Simulation summary

Q: What does PBE give for zinc-site cadmium in NiZnAl$_4$ [I422] (1/4 substitution) (remark: doubtful: it includes the strain energy of another functional's geometry)?
A: The ΔE$_{sub}$ is 1.29 eV.